Computed values

the study of adsorption in HSE06+D4 (starting from r²SCAN's structures) predicts that the (001) face of Nb4BaO6 [#123] has an adsorption energy of CO by HSE06+D4 of -0.96 eV.
the study of adsorption in HSE06+D4 (starting from r²SCAN+rVV10's structures) gives the (100) surface of NaLaS2 [I41/amd] an adsorption energy of CO by HSE06+D4 of -0.38 eV.